Q: What does PBEsol+SOC give for ZrV3Ru4 (P4/mmm)?
A: The mean density of states in a window of roughly ±0.2 eV centred on EF is 1.157 states/eV per atom, the largest atomic spin magnetic moment is 1.050 μ_B and the magnitude of the largest atomic orbital magnetic moment is 0.013 μ_B.

Task: estimate the LDA (VWN) result for La₂Zn₃ (P3̄m1, #164) (keeping the Sr₂Zn₃ lattice).
Answer: mean density of states in a window of roughly ±0.2 eV centred on EF 1.074 states/eV per atom

Task: estimate the DFT-PBEsol result for silver indium telluride (P3m1, #156).
Answer: mean density of states in a window of roughly ±0.2 eV centred on EF 0.175 states/eV per atom

Q: What does rSCAN give for TlIrTe₂ (P3̄m1, #164)?
A: The mean density of states in a window of roughly ±0.2 eV centred on EF is 0.215 states/eV per atom and the mean carrier speed at the Fermi energy is 4.113 10⁵ m/s.